Calculated properties

| Crystal | Space group | System | Theory | Remark | Result |
|---|---|---|---|---|---|
| Sc2GaAlN4 | Cm | - | PW91 | - | calculated electronic band gap 1.04 eV |
| Ge3Hf3N8 | P-6 | - | PBEsol | - | volume 14.6 Å3/atom |
| TiPtS2Se2 | Pm, #6 | - | PBE+D3(BJ) | - | mass density 6.628 g/cm3; avg. NN distance rNN 2.405 Å; lattice parameter a 5.642 Å; unit-cell edge length b 3.538 Å; c lattice constant 5.837 Å; angle between the a and c axes of the conventional cell 91.13 ° |
| GaAlP2 | P3m1, #156 | - | PBE | - | mass density 3.155 g/cm3; avg. NN distance rNN 2.382 Å; lattice parameter a 3.884 Å; c lattice constant 6.389 Å; average P-site bond length (4 nearest neighbors) 2.385 Å |
| Ti3Mo2Cu5 | P3m1 | - | PET-OMat-S (machine-learned potential) | - | volume 14.3 Å3/atom |
| GeSi6C7 | R3m | on the lattice of SnSi6C7 | PBEsol | - | average electron effective mass 0.42 mₑ |
| Li4Eu3TmSn4 | P6_3mc, #186 | - | PBE+U | 4f levels left out | calculated band gap on the k-point mesh, which may exceed the true gap (0 if below 0.1 eV) 0.00 eV |
| BiSb | R3m, #160 | - | HSE06 | doubtful: the gap is so narrow that the bands may be crossed or inverted | calculated lowest direct bandgap 0.521 eV |